DFT results

| Compound | Symmetry | Case | Theory | Remark | Effective activation energy for diffusion along a via the Rh antisite-vacancy pair at 300 °C (formation + migration) [eV] | Effective E_a of diffusion by the divacancy mechanism at 300 °C, a direction, sum of formation and migration energies [eV] |
|---|---|---|---|---|---|---|
| Rh₂Si | Pnma, No. 62 | Si-rich by 0.2 at.% | PBEsol + dilute-defect thermodynamics | the same calculation in r2SCAN missed its lab check on diffusion in compounds; a lower path may exist | 10.24 | 5.29 |